Calculated properties

Calculations on NaInAs [C2/m] (-1% biaxial strain in the (001) plane) with PBEsol yield a largest In–ligand distance in the first coordination shell of 2.844 Å and an out-of-plane strain ε$_⊥$ for the (001) orientation of 1.465 %.